Calculated properties

compound & space group & case & lab value & method & remark & result \\
\hline
Cd2 Hg3 S2 Te3(11$\bar{2}$0) & R3m, rhombohedral & 8.8 Å thick layer & - & LDA & doubtful: it includes the strain energy of another functional's geometry & surface energy σ 0.26 J/m² \\
Ca2CuAu & Cmmm & - & - & PBEsol & - & elastic-constant Debye temperature T$_{D}$ 226.4 K \\
C8 Ta5 Ti3 & R3m, rhombohedral & - & - & LDA & doubtful: it includes the strain energy of another functional's geometry & ΔE$_{f}$ -0.85 eV atom⁻¹ \\
HfRh6Ga & P4/mmm & neutral Rh-on-Hf antisite, 32-atom cell & - & r2SCAN & - & near-Fermi-level density of states (DOS, window half-width ≈ 0.4 eV) 0.883 states/eV per atom \\
CsRbH2BrCl3 & C2 & - & - & PET-OMat-S (machine-learned potential) & - & polycrystalline transverse sound velocity 1.335 km/s; elastic-constant Debye temperature T$_{D}$ 140.7 K \\
VPt3 & Pm-3m & - & VPt3 (phase not stated): ordered moment = 1 μB (for V, 1.7 K, atomically ordered) & PBEsol & - & near-Fermi-level density of states (DOS, window half-width ≈ 0.2 eV) 1.069 states/eV per atom; DOS spin polarization near E$_{F}$ 74.00 %; largest local magnetic moment (spin contribution) 1.430 Bohr magnetons \\
Fe1 Ga1 Mn1 Ni1(110) & F$\bar{4}$3m, cubic & 8.0 Å thick layer & - & HISS & - & magnetic moment 1.75 μ_B/atom \\
Li2 O4 Si1 Sr1 & I$\bar{4}$2m, tetragonal & neutral native oxygen interstitial, 32-atom cell, chemical potentials of the pure elements & - & MACE-MPA-0+D3(BJ) (machine-learned potential) & - & formation enthalpy 1.56 eV \\